DFT results

formula & case & theory & remark & log10(s$_r$) at 300 °C, with s$_r$ the reactive sticking coefficient without blocking by the layer \\
\hline
reaction HCOOH* → HCOO* + H* on Rh(211) precovered with 1.7 hfac per nm² & 1.78 nm² cell, hfac: hexafluoroacetylacetonate & harmonic transition-state theory on RPBE//rev-vdW-DF2 & the layer has a lower arrangement that the search missed; the search may have missed a lower arrangement of the layer; any barrier to entering the layer is left out & -5.9 \\
reaction Ir(MeCp)(cod)* → Ir(cod)* + (MeCp)* on Ir(111) precovered with 1.2 (MeCp) per nm² & 1.61 nm² cell, cod: 1,5-cyclooctadiene & harmonic transition-state theory on r²SCAN+rVV10//rev-vdW-DF2 & the same calculation in rev-vdW-DF2 missed its lab check on clean surfaces' barriers; the path may rise further; any barrier to entering the layer is left out; only an estimate, as no saddle converged; may be too fast, as any rise to the separated fragments isn't counted & -3.2 \\